First-principles data

amorphous SiO2 with 4.1 F per nm², etch step (*O)3SiF + CHF3(g) → (*O)2SiF2 + *OCHF2 (CHF3 breaking the Si-O back bond), at the Si that starts bonded to F at 1.56, O at 1.61, O at 1.62 and O at 1.64 Å, whose 1.64 Å bond breaks, 1.45 nm² cell; transition-state theory on HSE06-D3(BJ)//r2SCAN+rVV10 with a CCSD(T) cluster correction (remark: r2SCAN+rVV10 missed its lab check on barriers; a lower path may exist; one patch of a glass that a learned potential made; one site of one small amorphous model; the surface is metastable, as it has a lower form); decadic logarithm of the barrier-crossing frequency per vacant site in s⁻¹ from the gas at 1 Torr and 25 °C -47.1; decadic logarithm of the barrier-crossing frequency per vacant site in s⁻¹ from the gas at 1 Torr and 250 °C -26.0; decadic logarithm of the barrier-crossing frequency per vacant site in s⁻¹ from the gas at 1 Torr and 600 °C -14.6; log10 of the elementary-step rate constant in s⁻¹ from the adsorbed state at T = 25 °C -41.3; log10 of the elementary-step rate constant in s⁻¹ from the adsorbed state at T = 250 °C -18.4; log10 of the elementary-step rate constant in s⁻¹ from the adsorbed state at T = 600 °C -6.2